Computed values

Formula & Symmetry & System & measured & Theory & Remark & Result \\
\hline
Co-Pd compound CoPd & P4/mmm & - & CoPd (phase not stated): saturation moment per atom 1.16 μB & LDA & - & net magnetic moment 1.09 μB per atom \\
GeSb$_{2}$S$_{4}$ & - & neutral vacant Ge site (VGe) in a sheet, vs. pure elements, 28 atoms/cell & - & rev-vdW-DF2 & - & formation energy 0.96 eV \\
Na$_{2}$PtH$_{6}$ (sodium platinum hydride) & Fm-3m & (111) surface, t$_{film}$ = 12.5 Å & - & PBE0@PBE & - & electron affinity 1.48 eV \\
ordered Ge$_{0.5}$Si$_{0.5}$O$_{2}$ & Cmmm & (010) surface, t$_{film}$ = 6.1 Å & - & HSE06@PBE & - & computed smallest direct gap 4.237 eV \\
Si$_{2}$CGe & Cm & (010) surface, t$_{film}$ = 3.4 Å & - & GGA-PBEsol & - & electron affinity 4.09 eV \\
LaCuGe (lanthanum copper germanide) & P6$_{3}$/mmc & (11-20) surface, t$_{film}$ = 6.4 Å & - & GGA-PBE & doubtful: it includes the strain energy of another functional's geometry & surface energy 1.40 J/m² \\
In2Ga2AlSb5 & C2221 & - & - & PET-OMat-S (machine-learned potential) & - & volume 32.6 Å³ per atom \\
L12 Ga$_{3}$Lu & - & - & - & RPBE & doubtful: the k-mesh, or the interpolation on it, may be too coarse & density of states within about 0.4 eV of the Fermi level 0.347 states/eV per atom \\
Zn$_{2}$Hg$_{2}$Se$_{2}$TeS & R3m & - & - & GGA-PBE & - & density 6.375 g/cm³; mean distance to the nearest neighbour 2.535 Å; lattice constant a 4.279 Å; lattice constant c 41.87 Å; mean distance from Te to its 4 nearest neighbours 2.689 Å; mean distance from S to its 4 nearest neighbours 2.548 Å \\
AlGaNAs & R3m & (11-20) surface, t$_{film}$ = 3.6 Å & - & GGA-PBEsol & - & ionization potential 5.66 eV \\
Fe-Co-Ni compound Fe$_{6}$Co$_{5}$Ni & Cmmm & (010) surface, t$_{film}$ = 11.9 Å & - & PET-OMat-S (machine-learned potential) & - & surface energy 2.28 J/m² \\
Nb-Mo-Co compound NbMoCo$_{4}$ & F-43m & - & - & r²SCAN & - & density of states within about 0.4 eV of the Fermi level 1.012 states/eV per atom; spin polarisation near the Fermi level -17.14 %; largest spin moment on one atom 1.793 μB \\
Mn$_{2}$As (manganese arsenide) & P4/nmm & (100) surface, t$_{film}$ = 7.1 Å & - & GGA-PBEsol & - & net magnetic moment 1.72 μB per atom \\
Ge$_{2}$SiN$_{4}$ & R3m & neutral vacant Si site (VSi) (6-fold site), vs. pure elements, 28 atoms/cell & - & LDA & doubtful: it includes the strain energy of another functional's geometry & formation energy 10.48 eV \\
ThReB$_{4}$ (thorium rhenium boride) & Cmmm & - & - & GGA-PBEsol & - & density of states within about 0.4 eV of the Fermi level 0.282 states/eV per atom \\
ZnAg$_{5}$Sb$_{2}$ (zinc silver antimonide) & C2 & dopants on mutually distant sites & - & LAK & doubtful: it includes the strain energy of another functional's geometry & interaction energy of the pair (negative for attraction) 0.001 eV \\
Zn$_{2}$Mg$_{2}$SeTe$_{3}$ & Pm & Sb on the Te site (SbTe) (site 3 of 3), +2% biaxial strain in the (001) plane ({0001} of the parent hexagonal lattice), 1 in 12 substituted & - & GGA-PBEsol & - & substitution energy 2.14 eV \\
tetragonal GeO$_{2}$ & - & (100) surface, t$_{film}$ = 4.4 Å & - & RPBE & - & ionization potential 8.44 eV \\
ordered W$_{0.5}$Mo$_{0.5}$Si$_{2}$ & C2/m & neutral vacant W site (VW), vs. pure elements, 36 atoms/cell & - & GGA-PBE & doubtful: it includes the strain energy of another functional's geometry & formation energy 2.99 eV \\
TiTaS$_{2}$Se$_{2}$ & C2/m & - & - & PET-OMat-S (machine-learned potential) & doubtful: it includes the strain energy of another functional's geometry & formation energy -1.06 eV per atom \\
ordered Zr$_{0.5}$Ti$_{0.5}$Si & Pmc2$_{1}$ & (010) surface, t$_{film}$ = 10.3 Å & - & GGA-PBEsol & - & work function 3.80 eV \\
SnSi$_{2}$Ge$_{3}$ & P3m1 & Ga on the Sn site (GaSn), 1/4 substitution & - & GGA-PBEsol & - & substitution energy -0.06 eV \\
CuAlH4 & Cmmm & (100) surface, 5.9 Å film & - & GGA-PBE & - & surface energy 0.74 J/m² \\
Pd-Au compound PdAu & R-3m & Ag on the Au site (AgAu), 1/16 substitution & - & GGA-PBEsol & - & lattice constant a 2.820 Å; lattice constant c 13.69 Å; mean distance from the doped site to its 12 nearest neighbours 2.807 Å; change in volume per atom -0.111 % \\
ordered Sr$_{0.875}$Ca$_{0.125}$ & Fm-3m & - & - & GGA-PBE & - & bulk modulus 13 GPa \\
KGaF4 & I-4m2 & (100) surface, 11.2 Å film & - & HSE & - & electron affinity 2.98 eV \\
SnGeSeTe & R3m & Sb on the Te site (SbTe), 1/7 substitution & - & RPBE & - & computed widest gap near the Fermi level 0.425 eV; computed gap between filled and empty levels 0.000 eV \\
H$_{4}$Pb$_{2}$CuO$_{4}$Br$_{2}$ & P4mm & - & - & SevenNet-0 (machine-learned potential) & - & volume 16.4 Å³ per atom \\
AlGaNP & P3m1 & (11-20) surface, t$_{film}$ = 3.5 Å & - & LDA & - & mean distance to the nearest neighbour 1.964 Å; distance between the film's outermost nuclei 2.747 Å; shortest distance between two atoms 1.766 Å \\
ordered Sc$_{0.75}$In$_{0.25}$N & C2/m & - & - & GGA-PBE & - & formation energy -1.34 eV per atom \\
ordered PtS$_{0.25}$Se$_{1.75}$ & Pm & - & - & r2SCAN+D3(BJ) & - & mean spacing of the layers 5.221 Å \\
LiInSe$_{2}$ (lithium indium selenide) & Pna2$_{1}$ & (010) surface, t$_{film}$ = 12.6 Å & - & GGA-PBEsol & - & ionization potential 6.05 eV \\